DFT results

Compound & Symmetry & Case & Theory & Remark & Result \\
\hline
C3 Ge2 Si3 & Pm & - & r²SCAN & - & lattice constant a 4.791 Å; unit cell dimension b 3.145 Å; cell length c 6.915 Å \\
Mg1 Se2 Te4 Zn5 & P3m1 & neutral Mg-on-Se antisite (site 2 of 2), calculated in a cell of 36 atoms & r²SCAN & - & mean radial displacement of the defect's first coordination shell (positive outward) 0.175 Å; maximum change in position of a host atom 0.204 Å \\
Au3In2Bi2 & C2/m & (110) surface, 8.1 Å film & HSE & - & theoretical bandgap 0.00 eV \\
CrB-type MnB & - & - & BLYP & - & N(E) within ~0.4 eV of EF 0.616 states/eV per atom; spin polarisation near the Fermi level 21.98 %; max. atomic spin moment ms 1.845 Bohr magnetons \\
Al1 Cu1 Mo2 Ru4 & R-3m & - & r²SCAN & - & lattice constant a 4.279 Å; cell length c 20.97 Å; mass per unit volume 10.29 g/cm3; mean nearest-neighbour (NN) spacing 2.592 Å; smallest interatomic separation 2.572 Å \\
Fe5 Ir1(101) & P4/mmm & slab thickness = 10.7 Å & HSE & doubtful: it includes the strain energy of another functional's geometry & γ_surf 2.23 J/m2 \\
As1 Co6 P5 Ta3 & P31m & intermediate defect pair & PBEsol+DMFT & - & largest persistent d-electron local moment in the paramagnet 0.101 Bohr magnetons; max. d-shell μ_inst 1.359 Bohr magnetons \\
Ba3 Na1 O9 Ta2 & P-3m1 & neutral O vacancy (next to 1 Ta), relative to the pure elements, supercell of 45 atoms & r²SCAN & - & E_f -0.98 eV \\
Mn1 S4 Y2 & Cmc2_1 & neutral Y vacancy (7-fold site), relative to the pure elements, supercell of 28 atoms & HSE & not the ground state; doubtful: it includes the strain energy of another functional's geometry & E_f 8.90 eV \\
Al2 Mg2 Zn3 & C2/m & - & SevenNet-l3i5 (machine-learned potential) & doubtful: it relaxed to a cell whose proportions differ from the given one's by over 8%; without LO-TO splitting & highest-frequency Γ mode without LO–TO splitting 275 cm⁻¹ \\
Cd1 Pb3 S2 Te2 & Pm & Ag substitutional on Cd, 1 in every 4 substituted & r²SCAN & - & theoretical maximum gap around the Fermi energy 0.585 eV; theoretical HOMO-LUMO energy gap ΔEHL 0.000 eV \\
Ga1 O2 Tl1 & Ima2 & - & GGA-PBEsol & - & bulk elastic modulus 72 GPa \\